Simulation summary

hydroxyl-terminated monoclinic HfO2 (-111) (terminal OH: 2.3 nm⁻², bridging OH: 2.3 nm⁻², H2O: 2.3 nm⁻²), surface O atom (bonded to 2 Hf, and to C of the adsorbate; 1.0 Å below the adsorbate-free surface's top heavy atom) beside intact adsorbed hexafluoroacetylacetone (enol), coverage 0.76 per nm² by r2SCAN on r2SCAN+rVV10 geometries (remark: at best metastable, as a reacted form is lower; a bond of the surface opens) => Bader charge of O (ground state) -1.26 e, Bader charge of O (with the core hole, counting its charge) -0.74 e